DFT results

According to r²SCAN, the (10-11) surface plane of strontium copper silicide SrCu2Si [R-3m, #166] (Cu-terminated, with Si beneath) has a vacuum work function of 3.9 eV. According to r2SCAN with HSE06 band edges, a nitrogen dopant on an oxygen site (N_O) in ν-SmBO3 (site 2i at 0.38 0.83 0.8) has a number of unpaired electrons per defect of charge +1 of 2, a number of unpaired electrons per defect of charge 0 of 1 and a number of unpaired electrons per defect of charge -1 of 0.00. At the r²SCAN level, a neutral missing zirconium atom (v_Zr) in zirconium sulfide Zr9S2 [I41/amd, #141] (site 16h at 0 0.1 0.3, Zr-rich) shows an unrelaxed defect formation energy of 2.93 eV and a total moment difference (final − initial) of 0.0 Bohr magnetons. At the r2SCAN+U level, a statistically disordered mixed crystal of Sr2V0.25Ti0.75O4 [I4/mmm, #139] shows a site-averaged size of the atomic-sphere spin moment on vanadium of 0.76 Bohr magnetons. At the r²SCAN level, the (112) surface plane of CuAu-ordered Ga0.5Al0.5N (GaAlN2-terminated, with GaAlN2 beneath) shows an outward shift δz of outer N atoms with respect to mid-slab of 0.00 Å, an outward shift δz of outer Ga atoms with respect to mid-slab of -0.19 Å and an outward shift δz of outer Al atoms with respect to mid-slab of -0.20 Å. According to HSE, a dysprosium dopant on a mercury site (Dy_Hg) in magnesium mercury telluride Mg2HgTe3 [Cc, #9] (remark: 4f levels left out) has a charge-state transition level (1+/1-) referenced to the VBM of 1.78 eV and a charge-state transition level (1+/1-) under the CBM of 0.29 eV. According to r2SCAN+rVV10 with HSE06 band edges, a vanadium dopant on a cadmium site in cadmium beryllium selenide Cd4BeSe5 [I-4, #82] has a number of unpaired electrons per defect of charge +1 of 2 and a number of unpaired electrons per defect of charge 0 of 3. According to r²SCAN, the (10-1) surface plane of zirconium titanium palladium arsenide Zr2TiPd4As4 [Pm, #6] (terminated by a half layer of As, with Pd beneath) has a vacuum work function of 4.7 eV. According to r2SCAN+rVV10, Nb2SeBr3 [C2/m, #12] has an out-of-plane distance between a layer's outermost nuclei of 3.87 Å, a single-layer strain on separation from the parent crystal of 0.0 %, a bulk interlayer spacing of 6.80 Å and a nearest atom-pair distance across the interlayer gap of 3.71 Å. At the r2SCAN with HSE06 band edges level, Li on Be's site in Ag2BeGeSe4 [I-4] shows a number of unpaired electrons per defect of charge 0 of 1 and a number of unpaired electrons per defect of charge -1 of 0.00. According to DD-RSH-CAM, a missing hydrogen atom (v_H) in C10H14B2CdCl4N2O4 [P-1, #2] (site 2i at 0.47 0.52 0.9) has a charge-state transition level (1+/0) referenced to the VBM of 4.29 eV, a charge-state transition level (1+/0) under the CBM of 1.29 eV, a charge-state transition level (0/1-) referenced to the VBM of 4.33 eV and a charge-state transition level (0/1-) under the CBM of 1.25 eV. According to HSE, hydrogen in an interstitial position (H_i) in ordered ZnSe0.2S0.8 [I-4m2, #119] has a charge-state transition level (1+/1-) referenced to the VBM of 1.97 eV and a charge-state transition level (1+/1-) under the CBM of 1.08 eV. According to r2SCAN with HSE06 band edges, a magnesium dopant on an aluminum site (Mg_Al) in Sr6YAl(BO3)6 [R-3, #148] (remark: further charges may be stable) has a number of unpaired electrons per defect of charge 0 of 1 and a number of unpaired electrons per defect of charge -1 of 0.00. At the r²SCAN level, a neutral missing vanadium atom (Va_V) in V2AlC MAX phase [P63/mmc, #194] (V-rich) shows a defect formation enthalpy ΔH_f of 3.7 eV. According to HSE, the (100) surface plane of cadmium manganese oxide Cd2Mn3O8 [C2/m, #12] (Cd-terminated, with 4 O beneath, from the bulk band edges) has an E_vac − E_CBM of 2.8 eV. At the r²SCAN level, LiHg2PS4 [Pmn21, #31] shows a shortest P–S bond length of 2.00 Å, a shortest Hg–S bond length of 2.56 Å and a shortest Li–S bond length of 2.70 Å.